{"compound": "rhombohedral CoOsF6", "space_group": "R-3", "system": "(11-20) face, 13.0 Å film", "method": "DFT-PBEsol", "work function [eV]": 6.65}
{"compound": "tetragonal Ti4RuPd", "space_group": "P4/mmm", "system": "(101) face, 11.7 Å film", "method": "MVS", "work function [eV]": 3.30}
{"compound": "tetragonal MgPtIn", "space_group": "I4mm", "system": "(110) face, 14.7 Å film", "method": "DFT-PBEsol", "work function [eV]": 4.26}
{"compound": "rhombohedral CaScSe2", "space_group": "R-3m", "system": "(11-20) face, 5.9 Å film", "method": "DFT (LDA)", "work function [eV]": 3.05}
{"compound": "tetragonal Ti5Pt4Pd", "space_group": "P4/mmm", "system": "(110) face, 7.9 Å film", "method": "DFT-r2SCAN", "work function [eV]": 4.07}
{"compound": "triclinic Au3Ge2", "space_group": "P-1", "system": "(010) face, 5.3 Å film", "method": "DFT-HSE06", "work function [eV]": 4.50}
{"compound": "rhombohedral Co2NiAl4", "space_group": "R3m", "system": "(11-20) face, 5.4 Å film", "method": "AM05", "remark": "doubtful", "work function [eV]": 4.03}
{"compound": "rhombohedral Sc2SiSe", "space_group": "R-3m", "system": "(11-20) face, 7.6 Å film", "method": "BEEF-vdW", "work function [eV]": 4.24}